When tetragonal InFe2CuSe4 (I-42m, tetragonal) is calculated with DFT (r2SCAN), the indium 5p occupation number per atom is 1.6, the selenium 4p occupation number per atom is 4.8 and the mean energy of the filled selenium 4p states measured from the valence band edge is -3.84 eV. We ran r²SCAN+rVV10 on triclinic C15H6BrNO3 (P-1, triclinic) and found that its nitrogen 2p occupation number per atom is 3.5, its mean energy of the filled nitrogen 2p states measured from the valence band edge is -3.05 eV, its bromine 4p occupation number per atom is 5.0 and its mean energy of the filled bromine 4p states measured from the valence band edge is -2.34 eV. When tetragonal TlNaPo (P4/nmm, tetragonal) is calculated with r²SCAN+rVV10, the thallium 6s occupation number per atom is 1.9, the mean energy of the filled thallium 6s states measured from the valence band edge is -5.10 eV, the thallium 6p occupation number per atom is 1.2, the mean energy of the filled thallium 6p states measured from the valence band edge is -2.23 eV, the polonium 6p occupation number per atom is 4.7 and the mean energy of the filled polonium 6p states measured from the valence band edge is -1.36 eV. We ran r²SCAN+rVV10 on triclinic VRb2Te2S (P-1, triclinic) and found that its tellurium 5p occupation number per atom is 4.8, its mean energy of the filled tellurium 5p states measured from the valence band edge is -1.54 eV, its sulfur 3p occupation number per atom is 4.7 and its mean energy of the filled sulfur 3p states measured from the valence band edge is -3.29 eV. When orthorhombic Pt6CoFe2 (Fmmm, orthorhombic) is calculated with DFT (r2SCAN), the iron 3d occupation number per atom is 6.4, the centre of gravity of the occupied Fe 3d states with respect to the Fermi energy is -3.96 eV, the cobalt 3d occupation number per atom is 7.6, the centre of gravity of the occupied Co 3d states with respect to the Fermi energy is -2.74 eV, the platinum 5d occupation number per atom is 9.0 and the centre of gravity of the occupied Pt 5d states with respect to the Fermi energy is -3.55 eV. When tetragonal InSc2Y (I-4m2, tetragonal) is calculated with DFT (r2SCAN), the indium 5p occupation number per atom is 2.7 and the centre of gravity of the occupied In 5p states with respect to the Fermi energy is -1.82 eV. We ran DFT (r2SCAN) on Ca2RhPtSn4 (Amm2) and found that its rhodium 4d occupation number per atom is 8.6, its centre of gravity of the occupied Rh 4d states with respect to the Fermi energy is -2.52 eV, its platinum 5d occupation number per atom is 9.1, its centre of gravity of the occupied Pt 5d states with respect to the Fermi energy is -3.78 eV, its tin 5s occupation number per atom is 1.5 and its centre of gravity of the occupied Sn 5s states with respect to the Fermi energy is -7.67 eV. When hexagonal Sn3Ir2Zr3 (P-62m, hexagonal) is calculated with DFT (r2SCAN), the zirconium 4d occupation number per atom is 3.1, the centre of gravity of the occupied Zr 4d states with respect to the Fermi energy is -2.90 eV, the iridium 5d occupation number per atom is 8.0, the centre of gravity of the occupied Ir 5d states with respect to the Fermi energy is -3.24 eV, the tin 5s occupation number per atom is 1.4 and the centre of gravity of the occupied Sn 5s states with respect to the Fermi energy is -8.01 eV. We ran DFT (r2SCAN) on hexagonal Zn4ScSr (P6/mmm, hexagonal) and found that its scandium 3d occupation number per atom is 2.4, its centre of gravity of the occupied Sc 3d states with respect to the Fermi energy is -1.58 eV, its zinc 3d occupation number per atom is 10 and its centre of gravity of the occupied Zn 3d states with respect to the Fermi energy is -7.23 eV. When cubic PaZnF6 (Fm-3m, cubic) is calculated with DFT (r2SCAN), the zinc 3d occupation number per atom is 9.9, the mean energy of the filled zinc 3d states measured from the valence band edge is -6.77 eV, the protactinium 6d occupation number per atom is 1.1, the mean energy of the filled protactinium 6d states measured from the valence band edge is -7.18 eV, the protactinium 5f occupation number per atom is 1.7 and the mean energy of the filled protactinium 5f states measured from the valence band edge is -2.43 eV. We ran DFT (r2SCAN) on cubic RhNiLa2 (Fm-3m, cubic) and found that its rhodium 4d occupation number per atom is 8.4 and its centre of gravity of the occupied Rh 4d states with respect to the Fermi energy is -2.34 eV. When trigonal Ac2H2TeS (P-3m1, trigonal) is calculated with DFT (r2SCAN), the actinium 6d occupation number per atom is 1.9, the actinium 5f occupation number per atom is 0.4, the mean energy of the filled actinium 5f states measured from the valence band edge is -1.77 eV, the hydrogen 1s occupation number per atom is 1.1, the mean energy of the filled hydrogen 1s states measured from the valence band edge is -1.79 eV and the tellurium 5s occupation number per atom is 1.6. When monoclinic Zn2PdLa2 (C2/m, monoclinic) is calculated with DFT (r2SCAN), the lanthanum 5d occupation number per atom is 2.5, the centre of gravity of the occupied La 5d states with respect to the Fermi energy is -1.73 eV, the lanthanum 4f occupation number per atom is 0.2, the centre of gravity of the occupied La 4f states with respect to the Fermi energy is -1.45 eV, the palladium 4d occupation number per atom is 9.3 and the centre of gravity of the occupied Pd 4d states with respect to the Fermi energy is -3.24 eV. We ran r²SCAN+rVV10 on rhombohedral ZnNi2Sr2 (R-3m, rhombohedral) and found that its nickel 3d occupation number per atom is 9.1, its centre of gravity of the occupied Ni 3d states with respect to the Fermi energy is -1.69 eV, its zinc 3d occupation number per atom is 10 and its centre of gravity of the occupied Zn 3d states with respect to the Fermi energy is -7.26 eV. When trigonal OsFeTlO6 (P312, trigonal) is calculated with r²SCAN+U, the thallium 6s occupation number per atom is 0.9, the centre of gravity of the occupied Tl 6s states with respect to the Fermi energy is -6.08 eV, the thallium 6p occupation number per atom is 0.6, the centre of gravity of the occupied Tl 6p states with respect to the Fermi energy is -4.93 eV, the iron 3d occupation number per atom is 5.6 and the centre of gravity of the occupied Fe 3d states with respect to the Fermi energy is -6.55 eV. We ran DFT (r2SCAN) on Pb4Sn3WO13 (R3m) and found that its lead 6s occupation number per atom is 1.8, its mean energy of the filled lead 6s states measured from the valence band edge is -5.76 eV, its lead 6p occupation number per atom is 1.0, its mean energy of the filled lead 6p states measured from the valence band edge is -3.07 eV, its tin 5s occupation number per atom is 0.6 and its mean energy of the filled tin 5s states measured from the valence band edge is -6.66 eV. We ran r²SCAN+U on tetragonal TaRhMnO6 (P42nm, tetragonal) and found that its manganese 3d occupation number per atom is 4.8, its mean energy of the filled manganese 3d states measured from the valence band edge is -4.99 eV, its rhodium 4d occupation number per atom is 7.2, its mean energy of the filled rhodium 4d states measured from the valence band edge is -2.57 eV, its tantalum 5d occupation number per atom is 2.3 and its mean energy of the filled tantalum 5d states measured from the valence band edge is -5.18 eV. We ran DFT (r2SCAN) on orthorhombic Sn2PrLi (Cmcm, orthorhombic) and found that its praseodymium 5d occupation number per atom is 2.2, its centre of gravity of the occupied Pr 5d states with respect to the Fermi energy is -2.17 eV, its tin 5s occupation number per atom is 1.4, its centre of gravity of the occupied Sn 5s states with respect to the Fermi energy is -7.81 eV, its tin 5p occupation number per atom is 3.0 and its centre of gravity of the occupied Sn 5p states with respect to the Fermi energy is -2.74 eV. When C12H8CuN6O7 (C2/c) is calculated with r²SCAN+rVV10, the nitrogen 2p occupation number per atom is 2.9, the mean energy of the filled nitrogen 2p states measured from the valence band edge is -5.64 eV, the hydrogen 1s occupation number per atom is 0.7 and the mean energy of the filled hydrogen 1s states measured from the valence band edge is -6.18 eV. We ran DFT (r2SCAN) on monoclinic AlZn11Mg (C2/m, monoclinic) and found that its zinc 3d occupation number per atom is 10, its centre of gravity of the occupied Zn 3d states with respect to the Fermi energy is -7.98 eV, its aluminum 3p occupation number per atom is 3.6 and its centre of gravity of the occupied Al 3p states with respect to the Fermi energy is -4.37 eV. We ran DFT (r2SCAN) on monoclinic Sc6As2S (C2/m, monoclinic) and found that its scandium 3d occupation number per atom is 1.9, its centre of gravity of the occupied Sc 3d states with respect to the Fermi energy is -1.74 eV, its arsenic 4s occupation number per atom is 1.6, its centre of gravity of the occupied As 4s states with respect to the Fermi energy is -11.58 eV, its arsenic 4p occupation number per atom is 4.1 and its centre of gravity of the occupied As 4p states with respect to the Fermi energy is -3.58 eV. When YHfCu2Ga2 (P-6m2) is calculated with DFT (r2SCAN), the gallium 4s occupation number per atom is 1.2, the centre of gravity of the occupied Ga 4s states with respect to the Fermi energy is -6.74 eV, the gallium 4p occupation number per atom is 2.6 and the centre of gravity of the occupied Ga 4p states with respect to the Fermi energy is -2.53 eV. When La3Au3Si2 (Cmcm) is calculated with DFT (r2SCAN), the lanthanum 5d occupation number per atom is 2.1, the centre of gravity of the occupied La 5d states with respect to the Fermi energy is -2.50 eV, the lanthanum 4f occupation number per atom is 0.2, the centre of gravity of the occupied La 4f states with respect to the Fermi energy is -1.91 eV, the gold 5d occupation number per atom is 9.5 and the centre of gravity of the occupied Au 5d states with respect to the Fermi energy is -5.11 eV. We ran r²SCAN+rVV10 on tetragonal GaBa4Sb4 (P42/nmc, tetragonal) and found that its barium 5p occupation number per atom is 6.0, its centre of gravity of the occupied Ba 5p states with respect to the Fermi energy is -13.20 eV, its gallium 4s occupation number per atom is 1.2, its centre of gravity of the occupied Ga 4s states with respect to the Fermi energy is -6.59 eV, its gallium 4p occupation number per atom is 2.2 and its antimony 5s occupation number per atom is 1.7. We ran DFT (r2SCAN) on hexagonal InNiSc (P-62m, hexagonal) and found that its scandium 3d occupation number per atom is 1.9, its centre of gravity of the occupied Sc 3d states with respect to the Fermi energy is -1.75 eV, its nickel 3d occupation number per atom is 8.9, its centre of gravity of the occupied Ni 3d states with respect to the Fermi energy is -1.69 eV, its indium 5s occupation number per atom is 1.2 and its centre of gravity of the occupied In 5s states with respect to the Fermi energy is -6.00 eV. When orthorhombic AuY (Cmcm, orthorhombic) is calculated with DFT (r2SCAN), the yttrium 4d occupation number per atom is 2.1, the centre of gravity of the occupied Y 4d states with respect to the Fermi energy is -2.38 eV, the gold 5d occupation number per atom is 9.5 and the centre of gravity of the occupied Au 5d states with respect to the Fermi energy is -5.18 eV. When tetragonal Ir2LaGe2 (I4/mmm, tetragonal) is calculated with DFT (r2SCAN), the lanthanum 5d occupation number per atom is 2.2, the centre of gravity of the occupied La 5d states with respect to the Fermi energy is -3.08 eV, the lanthanum 4f occupation number per atom is 0.2, the centre of gravity of the occupied La 4f states with respect to the Fermi energy is -2.20 eV, the iridium 5d occupation number per atom is 8.0 and the centre of gravity of the occupied Ir 5d states with respect to the Fermi energy is -3.40 eV. We ran DFT (r2SCAN) on tetragonal Al2CuIr2VTi2 (P-4m2, tetragonal) and found that its titanium 3d occupation number per atom is 2.9, its centre of gravity of the occupied Ti 3d states with respect to the Fermi energy is -2.38 eV, its vanadium 3d occupation number per atom is 3.9, its centre of gravity of the occupied V 3d states with respect to the Fermi energy is -1.73 eV, its iridium 5d occupation number per atom is 8.0 and its centre of gravity of the occupied Ir 5d states with respect to the Fermi energy is -3.43 eV. We ran r²SCAN+rVV10 on Cs3KMg2Cl8 (P-3m1) and found that its cesium 5p occupation number per atom is 6.0, its mean energy of the filled cesium 5p states measured from the valence band edge is -5.92 eV, its potassium 3p occupation number per atom is 6.0, its mean energy of the filled potassium 3p states measured from the valence band edge is -10.90 eV, its chlorine 3p occupation number per atom is 5.8 and its mean energy of the filled chlorine 3p states measured from the valence band edge is -0.82 eV. We ran r²SCAN+rVV10 on orthorhombic C14H12Ag2N8S2 (Aea2, orthorhombic) and found that its hydrogen 1s occupation number per atom is 0.6, its mean energy of the filled hydrogen 1s states measured from the valence band edge is -5.92 eV, its sulfur 3p occupation number per atom is 4.3 and its mean energy of the filled sulfur 3p states measured from the valence band edge is -3.12 eV. We ran DFT (r2SCAN) on orthorhombic Al2Ba3Ge3 (Cmcm, orthorhombic) and found that its germanium 4p occupation number per atom is 3.6 and its centre of gravity of the occupied Ge 4p states with respect to the Fermi energy is -2.13 eV. We ran DFT (r2SCAN) on tetragonal PuGd3B24 (P4/mmm, tetragonal) and found that its gadolinium 5d occupation number per atom is 1.6, its centre of gravity of the occupied Gd 5d states with respect to the Fermi energy is -4.82 eV, its gadolinium 4f occupation number per atom is 7.1, its centre of gravity of the occupied Gd 4f states with respect to the Fermi energy is -6.35 eV, its plutonium 6d occupation number per atom is 1.6 and its centre of gravity of the occupied Pu 6d states with respect to the Fermi energy is -5.74 eV.